Calculated properties

- In-Zn-O in the amorphous phase (In:Zn at. ratio 1:2), Zn atom (bonded to 4 O; 3.92 Å from the defect) at an O vacancy holding two H (charge 0; as two H on metals; the missing O was bonded to 2 In and 1 Zn; nearest metals Zn at 1.8 Å, In at 1.9 Å, In at 2.4 Å, In at 3.1 Å and Zn at 3.6 Å): HSE06 on r²SCAN geometries (remark: such values missed their lab check; a learned potential made the glass) QCC C_Q for Zn-67 19.9 MHz
- Ga-Zn-O in the amorphous phase (Ga:Zn at. ratio 1:5), Zn atom (with a share of the trapped electrons; neighbours O at 1.89 and 2.11 Å; nearest metal Zn at 2.40 Å; 4.18 Å from the defect) at interstitial H (charge -1; as a hydroxyl; nearest metals Zn at 2.3 Å, Zn at 2.3 Å, Ga at 2.4 Å, Zn at 2.4 Å and Zn at 2.6 Å): HSE06 on r²SCAN geometries (remark: such values missed their lab check; a learned potential made the glass; it may ionize in a larger cell; metals trap two of the electrons, and in HSE06 such forms are almost never as stable as charge +1; the sign means little, as η is near 1) QCC C_Q for Zn-67 -44.4 MHz, quadrupolar asymmetry 0.88